{"compound": "CeCmO₄", "space_group": "No. 166", "method": "r²SCAN", "remark": "the magnetic order is undecided", "largest atomic moment [μB]": 5.87, "magnetisation [T]": 0.88, "lead of parallel spins over the best other order [meV per magnetic atom]": 3}
{"compound": "Mn₃NbO₈", "space_group": "No. 71", "method": "HSE", "largest atomic moment [μB]": 3.26, "magnetisation [T]": 0.00, "lead of parallel spins over the best other order [meV per magnetic atom]": -9}
{"compound": "Mn₃VS₄", "space_group": "No. 221", "method": "r²SCAN+rVV10", "largest atomic moment [μB]": 4.25, "magnetisation [T]": 0.00, "lead of parallel spins over the best other order [meV per magnetic atom]": -144}
{"compound": "orthorhombic Co₂P", "method": "r²SCAN", "largest atomic moment [μB]": 1.23, "magnetisation [T]": 0.00, "size of the spin polarisation at Fermi level [%]": 0.00, "lead of parallel spins over the best other order [meV per magnetic atom]": -28.6}
{"compound": "CuSiO3", "space_group": "Pnma", "method": "r²SCAN+U", "largest atomic moment [μB]": 0.72, "magnetisation [T]": 0.00, "lead of parallel spins over the best other order [meV per magnetic atom]": -16}
{"compound": "FeCrO₃", "space_group": "No. 155", "method": "r²SCAN+U", "largest atomic moment [μB]": 3.92, "magnetisation [T]": 0.00, "lead of parallel spins over the best other order [meV per magnetic atom]": -125}
{"compound": "MnPtO4", "space_group": "P2/m", "method": "r²SCAN+U", "remark": "the magnetic order is undecided", "largest atomic moment [μB]": 2.76, "magnetisation [T]": 0.60, "size of the spin polarisation at Fermi level [%]": 33, "lead of parallel spins over the best other order [meV per magnetic atom]": 1}
{"compound": "Mo₂As", "space_group": "No. 129", "method": "r²SCAN", "largest atomic moment [μB]": 0.58, "magnetisation [T]": 0.00, "size of the spin polarisation at Fermi level [%]": 0.00, "lead of parallel spins over the best other order [meV per magnetic atom]": -21}
{"compound": "Mn₃Co₂Ni", "space_group": "No. 164", "method": "r²SCAN", "largest atomic moment [μB]": 3.31, "magnetisation [T]": 2.16, "size of the spin polarisation at Fermi level [%]": 85, "lead of parallel spins over the best other order [meV per magnetic atom]": 78}
{"compound": "Co₄GeB", "space_group": "No. 62", "method": "r²SCAN", "remark": "the magnetic order is undecided", "largest atomic moment [μB]": 1.46, "magnetisation [T]": 0.00, "size of the spin polarisation at Fermi level [%]": 0.00, "lead of parallel spins over the best other order [meV per magnetic atom]": -2}
{"compound": "LiNbZn₆", "space_group": "No. 225", "method": "r²SCAN", "remark": "the magnetic order is undecided", "largest atomic moment [μB]": 0.19, "magnetisation [T]": 0.03, "size of the spin polarisation at Fermi level [%]": 31, "lead of parallel spins over the best other order [meV per magnetic atom]": 1.5}
{"compound": "HfCo₈", "space_group": "No. 139", "method": "r²SCAN", "largest atomic moment [μB]": 1.79, "magnetisation [T]": 1.39, "size of the spin polarisation at Fermi level [%]": 70, "lead of parallel spins over the best other order [meV per magnetic atom]": 151}
{"compound": "V₂SiAs", "space_group": "No. 187", "method": "r²SCAN", "largest atomic moment [μB]": 1.18, "magnetisation [T]": 0.00, "size of the spin polarisation at Fermi level [%]": 0.00, "lead of parallel spins over the best other order [meV per magnetic atom]": -5}
{"compound": "Hf3S4", "space_group": "R3m", "method": "r²SCAN", "remark": "the magnetic order is undecided", "largest atomic moment [μB]": 0.23, "magnetisation [T]": 0.00, "size of the spin polarisation at Fermi level [%]": 0.00, "lead of parallel spins over the best other order [meV per magnetic atom]": -3}
{"compound": "VO2", "space_group": "P21/c", "method": "r²SCAN", "largest atomic moment [μB]": 0.80, "magnetisation [T]": 0.35, "lead of parallel spins over the best other order [meV per magnetic atom]": 16}
{"compound": "Rb₆GaP₂", "space_group": "No. 72", "method": "r²SCAN", "remark": "the magnetic order is undecided", "largest atomic moment [μB]": 0.01, "magnetisation [T]": 0.01, "size of the spin polarisation at Fermi level [%]": 21}